Calculated properties

r²SCAN predicts that Al$_3$PtY$_2$ in R-3m has a ρλ along the worst axis of 17.1 ×10⁻¹⁶ Ω m². r²SCAN gives Pd$_2$Mg in C2/m a ρλ along the worst axis of 16.0 ×10⁻¹⁶ Ω m². r²SCAN gives Zr$_5$Ge$_3$O in P6$_3$/mcm a ρλ along the worst axis of 31.1 ×10⁻¹⁶ Ω m². r²SCAN gives TiLaTeO$_6$ in P312 a ρλ along the worst axis of 576 ×10⁻¹⁶ Ω m². r²SCAN predicts that Ru$_2$GdCe$_2$ in C2/c has a ρλ along the worst axis of 49.9 ×10⁻¹⁶ Ω m². r²SCAN predicts that Pt$_2$Pr$_3$ in R-3 has a ρλ along the worst axis of 27.4 ×10⁻¹⁶ Ω m². r²SCAN predicts that LaPdSnGe in Cmcm has a ρλ along the worst axis of 43.1 ×10⁻¹⁶ Ω m². r²SCAN predicts that Fe2CoPd5 in Pbam has a ρλ along the worst axis of 17.0 ×10⁻¹⁶ Ω m² and a current spin polarisation P of 67 %. r²SCAN gives IrPd$_2$O$_6$ in Pnnm a ρλ along the worst axis of 74.3 ×10⁻¹⁶ Ω m² and a current spin polarisation P of -97 %. r2SCAN+rVV10 gives Sr2GaSbP in P21/m a ρλ along the worst axis of 355 ×10⁻¹⁶ Ω m². r2SCAN+rVV10 predicts that La$_4$SbAs$_2$S in Imma has a ρλ along the worst axis of 31.4 ×10⁻¹⁶ Ω m². r²SCAN gives Y6SiSe5 in C2/m a ρλ along the worst axis of 21.8 ×10⁻¹⁶ Ω m². r²SCAN gives GaNi$_4$Ca$_2$P$_3$ in P-4m2 a ρλ along the worst axis of 15.3 ×10⁻¹⁶ Ω m². r²SCAN gives Al$_3$Ir$_2$Ti in Pmc2$_1$ a ρλ along the worst axis of 177 ×10⁻¹⁶ Ω m². r²SCAN gives Sn$_3$Rh$_4$Sc in I4/mmm a ρλ along the worst axis of 27.3 ×10⁻¹⁶ Ω m². r²SCAN gives BaRu2Ga2B in P4/mmm a ρλ along the worst axis of 17.1 ×10⁻¹⁶ Ω m². r2SCAN+U predicts that MnAsO$_2$ in P-1 has a ρλ along the worst axis of 54.1 ×10⁻¹⁶ Ω m². r²SCAN gives Hf4C2AsTe in P-6m2 a ρλ along the worst axis of 49.8 ×10⁻¹⁶ Ω m². r²SCAN predicts that AlNiON in P4/nmm has a ρλ along the worst axis of 223 ×10⁻¹⁶ Ω m². r²SCAN predicts that Ir$_3$Rh$_2$La$_2$B$_4$ in Fmmm has a ρλ along the worst axis of 55.2 ×10⁻¹⁶ Ω m². r²SCAN predicts that Cr$_2$ZrCP in Cmcm has a ρλ along the worst axis of 32.8 ×10⁻¹⁶ Ω m² and a current spin polarisation P of -24 %. r²SCAN predicts that IrCr in Pnma has a ρλ along the worst axis of 20.9 ×10⁻¹⁶ Ω m². r²SCAN gives InAuNd in P-62m a ρλ along the worst axis of 50.0 ×10⁻¹⁶ Ω m². r²SCAN gives Be$_{17}$Nb$_2$ in R-3m a ρλ along the worst axis of 15.9 ×10⁻¹⁶ Ω m².